Simulation summary

[r2SCAN+rVV10] AgSr2O2Br (space group R-3m, #166): shear modulus = 18 GPa, Young modulus = 50 GPa
[LDA] AuSc2 (space group Pnma, #62): shear modulus = 32 GPa, Young modulus = 87 GPa
[r2SCAN] Cu26Sb (space group Fm-3m, #225): shear modulus = 41 GPa, Young modulus = 114 GPa
[r2SCAN+rVV10] Heusler Cu2HfAl (space group Fm-3m): shear modulus = 61 GPa, Young modulus = 161 GPa
[r2SCAN] AlAu2Sc (space group Fm-3m, #225): shear modulus = 22 GPa, Young modulus = 64 GPa
[r2SCAN] Au2Sc (space group I4/mmm, #139): shear modulus = 52 GPa, Young modulus = 137 GPa
[r2SCAN] Sr2CuO2Br (space group R-3m): shear modulus = 20 GPa, Young modulus = 54 GPa